Calculated properties

According to r²SCAN, Hf2PdRu (Fm-3m) has a formation energy of -0.69 eV atom⁻¹. At the r²SCAN level, C2TiZr (P-3m1) shows a formation energy of -0.86 eV atom⁻¹. At the SevenNet-l3i5 (machine-learned potential) level, Pb3Pt2Se2Te3 (R3m) shows a formation energy of -0.34 eV atom⁻¹. At the PBEsol level, ZnCdSi2P3As (P1) shows a formation energy of -0.22 eV atom⁻¹. At the LDA level, N5Nb2VZr2 (P3m1) (remark: doubtful: it includes the strain energy of another functional's geometry) shows a formation energy of -1.79 eV atom⁻¹. At the rMS-RPBEl level, MoW3 (Ama2) (remark: doubtful: it includes the strain energy of another functional's geometry) shows a formation energy of 0.09 eV atom⁻¹. According to mBEEF, InSbSn (P63mc) has a formation energy of 0.00 eV atom⁻¹. At the r2SCAN+rVV10 level, Pd3Sc2Y (P4/mmm) shows a formation energy of -0.91 eV atom⁻¹. At the PBEsol level, BaCa2Sb2 (P-3m1) shows a formation energy of -1.06 eV atom⁻¹. At the optB88-vdW level, Al3CuSn2Y3 (P-62m) shows a formation energy of -0.60 eV atom⁻¹. At the optB88-vdW level, BaO6PbTi2 (Pmm2) (remark: doubtful: it includes the strain energy of another functional's geometry) shows a formation energy of -3.12 eV atom⁻¹. According to LDA, lithium potassium tungstate (KLiWO4) (I-4) (remark: doubtful: it includes the strain energy of another functional's geometry) has a formation energy of -2.47 eV atom⁻¹. According to r2SCAN+rVV10, SrZn3Al (I4mm) has a formation energy of -0.24 eV atom⁻¹. According to r²SCAN, Ge4TaV4Zr3 (I4mm) has a formation energy of -0.67 eV atom⁻¹. At the SCAN level, InAl2P2Sb (I-4m2) shows a formation energy of -0.38 eV atom⁻¹. According to r2SCAN+D3(BJ), Hf3ZrCl8 (R3m) has a formation energy of -1.90 eV atom⁻¹.